- a rearranged form of bare monoclinic HfO2(001), after replacing 0.9 O per nm² by 2 Cl each, 1.05 nm² cell: r2SCAN+rVV10 ΔV_vac relative to the unmodified surface, referenced to the bulk-like potential in the slab interior 0.33 eV